Simulation summary

Within r2SCAN meta-GGA, hexagonal WOsB₄ (P6̄m2, no. 187) is found to have a density of 12.51 g/cm³, a formation energy with respect to competing phases of 61 meV/atom, an energy of cohesion of 7.11 eV per atom and a total DOS at the Fermi energy of 0.29 per eV per atom.